Calculated properties

formula	space group	system	method	result
cubic IrSb2	No. 225	-	PET-MAD-S 1.6 (machine-learned potential)	cell volume per atom 22 Å^3/atom
monoclinic PdPbS2Te	No. 12	-	r2SCAN+rVV10	average Pb-site bond length (3 nearest neighbors) 2.765 angstrom
monoclinic Sr12Si3GeO4	No. 6	-	hybrid DFT (HSE06)	computed energy gap 0.8 eV
orthorhombic TiCo6Si5	No. 65	under 6 GPa	DFT (PBEsol)	first-shell Ti bond distance (max.) 2.787 angstrom; change in cell volume -2.391 %